Calculated properties

crystal, system, method, remark, result
"substrate-free ZrO2 film with a thickness of 6 cation layers, cut parallel to the (010) plane of the polar Pca21 crystal", "polar along c, each face carrying 1 × 2 Cl in place of 1 O per 27 Å²", r²SCAN+rVV10, the same calculation in HSE06 missed its lab check; the k-mesh can miss a band edge, "ionisation energy (from the bulk band edge, mean of both faces) 8.91 eV"
"substrate-free HfO2 film with a thickness of 8 cation layers, cut parallel to the (101) plane of the polar Pca21 crystal", "polar direction c, 36 Å² surface cell with 1 H⁺ attached to the negative face and 1 Cl⁻ to the positive face", HSE06 on r²SCAN+rVV10 geometries, this method missed its lab check; sensitive to the arrangement of H; the k-mesh can miss a band edge, "ionisation energy (from the bulk band edge, polarization's positive face) 8.25 eV; ionisation energy (from the bulk band edge, polarization's negative face) 6.75 eV"
"substrate-free Hf0.5Zr0.5O2 film with a thickness of 8 cation layers, cut parallel to the (100) plane of the polar Pca21 crystal", "c as the polar axis, Hf layers alternating with Zr layers, each surface carrying 2 adsorbed H2O per 26 Å²", one-shot HSE06 on r²SCAN+rVV10 orbitals and geometries, not checked against measurements; sensitive to the arrangement of H; the k-mesh can miss a band edge, ionisation energy (polarization's positive face) 6.80 eV; ionisation energy (polarization's negative face) 7.24 eV; electron affinity (polarization's positive face) 1.12 eV; electron affinity (polarization's negative face) 1.56 eV; calculated band gap (counting any surface states) 5.68 eV